We ran DFT-LDA on GeSi₃C₄ in Pmm2 (-1% biaxial strain in the (001) plane) and found that its D(E) averaged from about 0.2 eV below to about 0.2 eV above EF is 0.182 states/eV per atom, its energy difference ΔE with respect to the unstrained lattice is 2.841 meV per atom and its mean in-plane stress (negative in compression) is -4.290 GPa.
When CaCu5-type LaNi5 in P6/mmm (-0.5% biaxial strain in the (0001) plane) is calculated with DFT (PBEsol), the D(E) averaged from about 0.2 eV below to about 0.2 eV above EF is 1.001 states/eV per atom, the electron spin polarization in an energy window around EF is -25.84 %, the highest spin moment of any atom is 0.307 μB, the energy difference ΔE with respect to the unstrained lattice is 0.630 meV per atom and the mean in-plane stress (negative in compression) is -1.387 GPa.
We ran DFT (PBEsol) on NiCuSrAs₂ in I-4m2 (+2.25% biaxial strain in the (110) plane, other dimensions held) and found that its D(E) averaged from about 0.2 eV below to about 0.2 eV above EF is 0.432 states/eV per atom, its energy difference ΔE with respect to the unstrained lattice is 8.278 meV per atom and its mean in-plane stress (negative in compression) is 3.245 GPa.
When AuAgZn2 in Fm-3m (+1.6% biaxial strain in the (001) plane) is calculated with BLYP, the D(E) averaged from about 0.2 eV below to about 0.2 eV above EF is 0.269 states/eV per atom, the average Fermi velocity is 13.50 10⁵ m/s and the mean in-plane stress (negative in compression) is -0.145 GPa.